{"formula": "hafnium oxide", "sg": "No. 29", "case": "boron substitutional on oxygen (B_O), 4a site, nearest neighbours 3 Hf + 1 O, d_avg = 2.21 Å", "xc": "r2SCAN with HSE06 band edges", "remark": "such peaks were too low in GaN", "PL peak position for radiative electron capture by the +4 charge state [eV]": 1.49}
{"formula": "HZO", "sg": "No. 4", "case": "hydrogen substitutional on oxygen (H_O), ordered alloy, 2a site coordinated by 2 Zr, 1 Hf and 1 O at an average distance of 2.21 Å", "xc": "r2SCAN with HSE06 band edges", "remark": "the carriers may be the host's own; a charge may not be stable; such peaks were too low in GaN; this method missed its lab check on levels", "luminescence band maximum for radiative capture of a hole by the defect with charge 0 [eV]": 3.90}
{"formula": "ferroelectric LiTaO3", "sg": "R3c", "case": "Sn on Ta's site", "xc": "r2SCAN with HSE06 band edges + a polaron self-interaction correction", "remark": "such peaks were too low in GaN; this method missed its lab check on levels", "PL peak position for radiative electron capture by the 0 charge state [eV]": 2.85}
{"formula": "CuAu-ordered GaAlAs2", "sg": "P-4m2", "case": "Zr on Ga's site, an ordered alloy", "xc": "r2SCAN with HSE06 band edges", "remark": "such peaks were too low in GaN; this method missed its lab check on levels", "luminescence band maximum for radiative capture of a hole by the defect with charge 0 [eV]": 1.12}
{"formula": "aluminum nitride", "case": "chromium substitutional on aluminum (Cr_Al)", "xc": "r2SCAN with HSE06 band edges", "remark": "such peaks were too low in GaN; this method missed its lab check on levels", "luminescence band maximum for radiative capture of a hole by the defect with charge 0 [eV]": 2.12}
{"formula": "zinc-blende CdS", "sg": "F-43m", "case": "interstitial Cr", "xc": "r2SCAN with HSE06 band edges", "remark": "a lower state may be missing; such peaks were too low in GaN", "luminescence band maximum for radiative capture of a hole by the defect with charge +1 [eV]": 0.62}
{"formula": "sapphire (alumina)", "case": "sodium substitutional on aluminum (Na_Al)", "xc": "r2SCAN with HSE06 band edges + a polaron self-interaction correction", "remark": "such peaks were too low in GaN", "PL peak position for radiative electron capture by the -1 charge state [eV]": 4.12}
{"formula": "tetragonal barium titanate", "sg": "No. 99", "case": "silicon substitutional on titanium (Si_Ti)", "xc": "r2SCAN with HSE06 band edges + a polaron self-interaction correction", "remark": "the perfect host is probably unstable at 0 K; a charge may not be stable; such peaks were too low in GaN", "PL peak position for radiative electron capture by the +1 charge state [eV]": 1.10}
{"formula": "cubic yttrium oxide", "case": "gold interstitial (Au_i)", "xc": "r2SCAN with HSE06 band edges", "remark": "a lower state may be missing; the carriers may be the host's own; an unsure finite-size correction; such peaks were too low in GaN", "PL peak position for radiative electron capture by the +3 charge state [eV]": 3.03}
{"formula": "wurtzite CdSe", "sg": "P63mc", "case": "interstitial N", "xc": "r2SCAN+rVV10 with HSE06 band edges", "remark": "a lower state may be missing; such peaks were too low in GaN", "luminescence band maximum for radiative capture of a hole by the defect with charge 0 [eV]": 0.42}
{"formula": "GaAl7N8", "sg": "No. 8", "case": "beryllium substitutional on aluminum (Be_Al), ordered alloy, Wyckoff position 4b, coordinated by 4 N at an average distance of 1.89 Å", "xc": "r2SCAN with HSE06 band edges + a polaron self-interaction correction", "remark": "such peaks were too low in GaN; this method missed its lab check on levels", "PL peak position for radiative electron capture by the 0 charge state [eV]": 2.93}
{"formula": "B-tantalum pentoxide", "case": "indium substitutional on tantalum (In_Ta)", "xc": "r2SCAN with HSE06 band edges + a polaron self-interaction correction", "remark": "such peaks were too low in GaN", "PL peak position for radiative electron capture by the -1 charge state [eV]": 2.05}
{"formula": "m-zirconia", "case": "carbon interstitial (C_i)", "xc": "r2SCAN with HSE06 band edges", "remark": "a lower state may be missing; a charge may not be stable; such peaks were too low in GaN", "luminescence band maximum for radiative capture of a hole by the defect with charge +1 [eV]": 1.99}
{"formula": "4H-silicon carbide", "case": "ruthenium substitutional on silicon (Ru_Si), 2b site, CN = 4 (C), d_avg = 1.89 Å", "xc": "r2SCAN with HSE06 band edges", "remark": "such peaks were too low in GaN", "PL peak position for radiative electron capture by the +1 charge state [eV]": 1.98}
{"formula": "2H-molybdenum diselenide", "sg": "No. 194", "case": "boron substitutional on molybdenum (B_Mo)", "xc": "r2SCAN+rVV10 with HSE06 band edges", "remark": "a lower state may be missing; such peaks were too low in GaN; this method missed its lab check on levels", "PL peak position for radiative electron capture by the 0 charge state [eV]": 0.74}
{"formula": "InAl7N8", "sg": "No. 8", "case": "titanium interstitial (Ti_i), ordered alloy", "xc": "r2SCAN with HSE06 band edges", "remark": "a lower state may be missing; an unsure finite-size correction; such peaks were too low in GaN", "luminescence band maximum for radiative capture of a hole by the defect with charge +2 [eV]": 1.47}